Simulation summary

Calculations on a Li dopant on a Zr site (Li_Zr) in Pb2ZrTiO6 (PZT 50/50) [R3m] with DD-RSH-CAM yield a nearest-neighbor Li-O distance (charge state +3) of 2.06 Å, an off-center displacement of Li (charge state +3) of 0.19 Å, a nearest-neighbor Li-O distance (charge state +2) of 1.99 Å, an off-center displacement of Li (charge state +2) of 0.48 Å, a nearest-neighbor Li-O distance (charge state +1) of 1.93 Å and an off-center displacement of Li (charge state +1) of 0.46 Å.